amorphous-phase As₂Se₃, one N2 molecule by transition-state theory on r²SCAN+rVV10 (remark: not checked against measurements; a learned potential made the glass; uncertain by an order of magnitude or more; a real film may be far more permeable; in some cells one of the path's saddles is unconfirmed, so the barrier may be too low, or a lower path may be missing, or the top is approximate, as no saddle converged, or what the saddle joins is unconfirmed, or the barrier is only a lower bound for its path) → dilute-gas permeability at 25 °C (log10 of the value in mol/(m s Pa), median of 5 cells) -31.4, dilute-gas permeability at 200 °C (log10 of the value in mol/(m s Pa), median of 5 cells) -25.2, dilute-gas permeability at 400 °C (log10 of the value in mol/(m s Pa), median of 5 cells) -21.9
hydroxylated wurtzite ZnO(0001) (5.6 bridging OH/nm²), C atom (in C4H10Al; bonded to 2 H, C and Al; C-C 1.54 Å, C-Al 1.97 Å) of reacted AlEt3 (split into C4H10Al (on O) and C2H5 (on Zn)), coverage 0.92 per nm² by HSE06 ΔSCF on r²SCAN+rVV10 geometries (remark: not checked against measurements; the slab has an unscreened polarization field; other products may be lower) → C 1s BE shift from C bound to 2 H, C and Al in gas-phase TEAl -2.70 eV